First-principles data

polar orthorhombic (Pca21) HfO<sub>2</sub> with Ba on 3.12% of the cation sites and compensating vacancies on 1.56% of the O sites (film orientation (001), +2% biaxial strain, Hf<sub>31</sub>BaO<sub>63</sub> simulation cell, one quasi-random structure) was studied in r2SCAN+rVV10, where its average Bader charge of Ba equals 1.53 e, its average Bader charge of Hf equals 2.73 e and its average Bader charge of O equals -1.37 e.
Within r2SCAN+rVV10, ZrO<sub>2</sub> with the monoclinic P21/c structure, Ba acceptors on 3.12% of the cation sublattice, O-site vacancies (1.56%) providing charge compensation (+2% biaxial strain relative to the polar phase's (111) plane, lowest-energy orientation for this phase, one Zr<sub>31</sub>BaO<sub>63</sub> SQS cell) is found to have an average Bader charge of Ba of 1.53 e, an average Bader charge of Zr of 2.67 e and an average Bader charge of O of -1.34 e.